Computed values

Formula, Space group, System, Theory, Remark, Surface energy [J/m2]
(010)-oriented MgTeO4 surface, P21/c, -, r²SCAN, -, 1.20
RbN3, P4/mmm, (211) surface, r²SCAN, -, 0.16
(111)-oriented Ti2WIn surface, Fm-3m, -, r²SCAN, -, 2.22
NiPtGe2, P21/m, "(011) surface, no spin", r²SCAN, -, 1.14
Rb2Zn3O4, C2/c, (110) surface, r²SCAN, -, 0.42
(012)-oriented Tl2Ag2GeTe4 surface, P2/c, -, r²SCAN+rVV10, perhaps lowered by a distortion, 0.22
Ca3Al2Sn2SiO12, I41/acd, (100) surface, r²SCAN, may be polar, 1.78
(112)-oriented PrGeSi surface, Imma, -, r²SCAN, -, 0.70
(010)-oriented Ca2MgIrO6 surface, P21/c, -, r²SCAN, -, 1.32
(11-2)-oriented Rb2N2Cl surface, C2/m, -, r²SCAN+rVV10, -, 0.42
(10-11)-oriented NbBe2 surface, P63/mmc, -, r²SCAN+rVV10, -, 2.86
Ag6Zn7, R-3m, (10-11) surface, r²SCAN, -, 1.08
(211)-oriented YVB4 surface, Pbam, -, r²SCAN, -, 2.46
(0001)-oriented NaZn4Sb3 surface, P63/mmc, -, GGA-PBEsol, -, 0.34
(20-21)-oriented YNi3Si2 surface, P6/mmm, -, r²SCAN, -, 1.67
(104)-oriented Cu2S surface, P43212, -, r²SCAN, -, 0.48